First-principles data

intermediate in the aqueous cleavage of the Si-C bond of SiF3-C2H5 (a cluster model of a low-k film, as made or after a plasma) by acid hydrolysis with H3O⁺, 3 further explicit waters, etchant at 1 mol/L, associative path; at this point: adduct by ωB97M-V/SMD//B3LYP-D4 → WBI of the Si–C bond to the leaving group 0.79, q_IAO(central Si) 1.94 e, leaving C atom charge (IAO) -0.74 e, Wiberg bond order of the new Si–O bond 0.33